We ran RPBE on L12 AgAu3 (space group Pm-3m) and found that its density of states within about 0.4 eV of the Fermi level is 0.289 states/eV per atom, its shear modulus (Hill average) is 20.78 GPa, its Young's modulus (Hill average) is 58.33 GPa and its energy of mixing from Au and Ag in the Fm-3m structure is -43.02 meV/atom.